First-principles data

Formula; Space group; Case; Method; Remark; Result
additional rhenium atom in the amorphous Ta50Si20N30 matrix; -; starting positions at the largest voids, after relaxation, mean over sites; RPBE on r²SCAN geometries; "the same calculation in r2SCAN missed its lab check; a learned potential made the glass; single hops understate the barrier to diffusion"; barrier of the easiest single hop 1.08 eV
bare Pt(111) substrate; -; ordered monolayer of the amine C10H6F17N (R-NH2 → RNH2*, R = 1H,1H,2H,2H-perfluorodecyl), 1-molecule cell, 3 molecules/nm²; rev-vdW-DF2; not checked against measurements; "reaction energy per molecule (from the uncoated surface and the gas, negative if favourable) -1.85 eV; reaction energy per area (from the uncoated surface and the gas, negative if favourable) -5.5 eV/nm²; work function of the uncoated surface 5.98 eV"
reaction AlH(Cp)* → Al(Cp)* + H* on Al-terminated D023-ZrAl3(110); -; -; rev-vdW-DF2; this method missed its lab check; activation barrier from the adsorbed reactant 0.19 eV
an N dangling bond (backed by three Si) near the interface of Si3N4 on Si(111); -; 5.2 Å into the amorphous Si3N4 from interface 1, total charge 0, reaction: N-H → bare N + H on a nearby anion; r2SCAN; "one path at one site in one model; only H's modes are counted; not checked against measurements"; "zero-point correction to the forward barrier (with hydrogen) -0.154 eV; zero-point correction to the forward barrier (with deuterium) -0.109 eV; zero-point correction to the reverse barrier (with hydrogen) -0.145 eV; zero-point correction to the reverse barrier (with deuterium) -0.102 eV; zero-point correction to the reaction energy (with hydrogen) -0.009 eV; zero-point correction to the reaction energy (with deuterium) -0.007 eV"
Ti2AlN; No. 194; vacancy-mediated yttrium diffusion, replacing aluminum, with an aluminum-site vacancy as its partner; r2SCAN; not checked against measurements; solute-vacancy binding energy (positive if they attract) 0.49 eV
gaseous POF; -; name: fluorooxophosphorus; binary-encounter-Bethe (BEB) theory on Hartree-Fock orbitals with an ωB97M-V threshold; this method missed its lab check; peak total electron-impact ionization cross section 4.80 Å²
4H-SiC; No. 186; S_C–Ga_Si, global-minimum configuration found for each charge state; HSE06; not checked against measurements; "relaxation volume (charge 0) 14.0 Å³; slope of the formation energy with tensile biaxial strain in the (001) plane (charge 0) -404 meV/%; slope of the formation energy with tensile strain under uniaxial stress along [100] (charge 0, minimum over orientations) -165 meV/%; slope of the formation energy with tensile strain under uniaxial stress along [100] (charge 0, maximum over orientations) -149 meV/%"
fragmentation of adsorbed SiH3N(CH3)2 into adsorbed SiH2N(CH3)2 and one hydrogen adatom on the Si-terminated (111) face of C54 TiSi2 precovered with chlorine at an areal density of 10.3 atoms/nm²; -; lateral cell area: 1.36 nm²; harmonic transition-state theory on optB88-vdW//rev-vdW-DF2; "the same calculation in rev-vdW-DF2 missed its lab check on clean surfaces' barriers; the surface itself rearranges; the layer rearranges into a lower form than its reference; it may split as it lands; the layer has a lower arrangement that the search missed; counts from the reactant's rearranged layer; the top may be too high, as its layer is in a higher form than the reactant's; may include a further rebuilding of the surface; may be too fast, as any rise to the separated fragments isn't counted"; "log10 of the forward rate constant in s⁻¹ (200 °C) -5.3; log10 of the forward rate constant in s⁻¹ (300 °C) -2.1; log10 of the forward rate constant in s⁻¹ (400 °C) 0.1"
the reaction Ir(C2H4)2(acac)* → Ir(C2H4)(acac)* + C2H4* on Ir(211) precovered with 7.7 NH per nm²; -; 1.82 nm² cell, acac: acetylacetonate; rev-vdW-DF2; "this method missed its lab check on clean surfaces' barriers; the barrier may be far too high, as the path may not begin at the reactant's lowest pose; any barrier to entering the layer is left out"; energy of the transition state relative to the gas-phase reactant -0.75 eV
2H-AlN; -; V_N–Y_Al, charge -1, spin 1, about Cs symmetry, nucleus: Al with 4 N at 1.86 to 1.90 Å, 5.32 Å from the atom with the most spin, mean of 2 alike; HSE06; "the ground state is unsure; the isotropic part lacks core polarization"; "principal ²⁷Al hyperfine value (smallest in size) 14.2 MHz; principal ²⁷Al hyperfine value (middle in size) 14.4 MHz; principal ²⁷Al hyperfine value (largest in size) 17.3 MHz"
(Zn, Zr)-codoped w-Al0.75Sc0.25N with Zn on 2.08% and Zr on 2.08% of cation sites; -; no applied stress, one quasirandom Al34Sc12ZrZnN48 supercell, lowest-energy route found for polarity inversion of 48 f.u., path unconstrained; HSE06 on r²SCAN+rVV10 geometries; not checked against measurements; switching barrier 69.2 meV per formula unit
amorphous InGaO_x (In/Ga = 3/1); -; "O atom (bonded to 2 In and 1 Ga; 3.00 Å from the defect) at interstitial H (charge -1; as H on metal; nearest metals In at 1.7 Å, In at 2.1 Å, In at 2.9 Å, Ga at 3.0 Å and In at 3.6 Å)"; r2SCAN; "not checked against measurements; a learned potential made the glass; usually not the lowest form at this charge; includes a lasting rearrangement of the glass; without the cell's charged background, about 0.2 eV higher per unit of positive charge; with the core hole its sign may differ"; "initial-state O 1s binding-energy shift (relative to its element's mean in the defect-free film) -0.24 eV; initial-state O 1s binding-energy shift (relative to the same atom without the defect) 0.01 eV"